Task: estimate the LDA result for TiHfOS [R3m, No. 160].
Answer: volume 13 Å³/atom

Task: estimate the MACE-MPA-0 (machine-learned potential) result for PdK2O2 [Cmc21, No. 36] (remark: without LO-TO splitting).
Answer: highest zone-center phonon frequency 412 cm-1

Q: What does EV93 give for MgAl2Se4 [I-42m]?
A: The mean electronic relative permittivity is 4.997, the long-wavelength refractive index (mean over directions) is 2.236 and the birefringence (extraordinary less ordinary index) is -0.091.

Task: estimate the SevenNet-l3i5 (machine-learned potential) result for LaPdBi2 [P4/nmm].
Answer: shear modulus (Hill average) 16.97 GPa, Young's modulus (Hill average) 46.12 GPa, elastic constant C11 81.60 GPa, elastic constant C12 42.02 GPa, elastic constant C13 43.86 GPa and elastic constant C33 68.68 GPa